At the PBEsol+D3 level, hexagonal Ga2S3 (remark: doubtful: it includes the strain energy of another functional's geometry) shows a formation enthalpy of -0.75 eV atom⁻¹. When Ga2S3 (Cc) is measured, the formation enthalpy is -122.8 kcal/mol (298 K). According to vdW-DF-cx, La3InSn3 [C2/m] (remark: doubtful: it includes the strain energy of another functional's geometry) has a formation enthalpy of -0.73 eV atom⁻¹. At the BEEF-vdW level, Hg3SSe2 [Cc] (remark: doubtful: it includes the strain energy of another functional's geometry) shows a formation enthalpy of -0.05 eV atom⁻¹. According to HSE06 hybrid DFT, Ti2MoAu [P4/mmm] (remark: doubtful: it includes the strain energy of another functional's geometry) has a formation enthalpy of -0.34 eV atom⁻¹. At the TPSS level, InAl5Sb5As [Pm] (remark: doubtful: it includes the strain energy of another functional's geometry) shows a formation enthalpy of -0.15 eV atom⁻¹. At the r²SCAN-L level, Y4IrAg3 [P4/mmm] (remark: doubtful: it includes the strain energy of another functional's geometry) shows a formation enthalpy of -0.45 eV atom⁻¹. At the BEEF-vdW level, TaTiSi [P4/mbm] shows a formation enthalpy of -0.65 eV atom⁻¹. According to r2SCAN meta-GGA, Cd2AgInS4 [Cm] has a formation enthalpy of -0.66 eV atom⁻¹. According to HSE06 hybrid DFT, MgHf2Ir3 [P4/mmm] (remark: doubtful: it includes the strain energy of another functional's geometry) has a formation enthalpy of -0.94 eV atom⁻¹. According to DFT-LDA, InGa3S4 [Cm] (remark: doubtful: it includes the strain energy of another functional's geometry) has a formation enthalpy of -0.72 eV atom⁻¹. According to DFT-LDA, In4AlGaAs2Sb4 [C222] (remark: doubtful: it includes the strain energy of another functional's geometry) has a formation enthalpy of 0.00 eV atom⁻¹. At the PET-OMat-S (machine-learned potential) level, FeCo4Ni [P3m1] shows a formation enthalpy of 0.02 eV atom⁻¹. According to GGA-PBEsol, Ca2LaYGa4Si4 [C2/m] has a formation enthalpy of -0.59 eV atom⁻¹. According to GGA-PBEsol, Cr8C7P [C2] has a formation enthalpy of 0.20 eV atom⁻¹. According to r2SCAN meta-GGA, CoNi4Al5 [C2/m] has a formation enthalpy of -0.64 eV atom⁻¹. At the SCAN+rVV10 level, TiPdSi [Pnma] (remark: doubtful: it includes the strain energy of another functional's geometry) shows a formation enthalpy of -0.95 eV atom⁻¹. According to SevenNet-0 (machine-learned potential), BaSrTiRuO6 [F-43m] has a formation enthalpy of -2.47 eV atom⁻¹. According to GGA-PBEsol, BaBi2B2O7 [R32] has a formation enthalpy of -2.10 eV atom⁻¹. According to r²SCAN+rVV10, Y3PdCu2 [P4/mmm] has a formation enthalpy of -0.45 eV atom⁻¹. According to r²SCAN+D3(BJ), Na2CdSiSe2S2 [C2] (remark: doubtful: it includes the strain energy of another functional's geometry) has a formation enthalpy of -1.03 eV atom⁻¹. At the GGA-PBEsol level, Rh2In5 [C2/m] shows a formation enthalpy of -0.29 eV atom⁻¹. According to SevenNet-0 (machine-learned potential), Bi2SSeTe [C2/m] (remark: doubtful: it includes the strain energy of another functional's geometry) has a formation enthalpy of -0.35 eV atom⁻¹. At the SCAN+rVV10 level, Ag2TeI4 [I4/m] (remark: doubtful: it includes the strain energy of another functional's geometry) shows a formation enthalpy of -0.35 eV atom⁻¹. According to r²SCAN+D3(BJ)-ATM+SOC, Re2SSe3 [P-1] (remark: doubtful: it includes the strain energy of another functional's geometry) has a formation enthalpy of -0.52 eV atom⁻¹. According to r²SCAN+SOC, HfTaB4 [P6/mmm] has a formation enthalpy of -0.88 eV atom⁻¹. According to SevenNet-0 (machine-learned potential), BiNbO4 [I41/a] has a formation enthalpy of -2.09 eV atom⁻¹. At the vdW-DF-cx level, Cd3HgSe4 [Pmc21] (remark: doubtful: it includes the strain energy of another functional's geometry) shows a formation enthalpy of -0.42 eV atom⁻¹. At the HSE06 hybrid DFT level, InAlBP3 [P3m1] shows a formation enthalpy of -0.16 eV atom⁻¹. At the r2SCAN meta-GGA level, MnPt4Co3Ni [Imm2] shows a formation enthalpy of -0.19 eV atom⁻¹. According to PET-OMat-S (machine-learned potential), NbAu2Ag [P4/mmm] has a formation enthalpy of -0.11 eV atom⁻¹. At the r2SCAN meta-GGA level, Po3Se [Im-3m] shows a formation enthalpy of 0.09 eV atom⁻¹. According to rev-vdW-DF2, NaCl-type BaO has a formation enthalpy of -2.78 eV atom⁻¹. Experimentally, it has a formation enthalpy of -548.1 kJ/mol, or -2.84 eV/atom (cubic, 298 K).